Computed values

* TiGeAs2O in P21: RPBE (remark: doubtful: it includes the strain energy of another functional's geometry) energy of mixing from Ge2As2O and Ti2As2O in the Cmc21 structure 93.61 meV/atom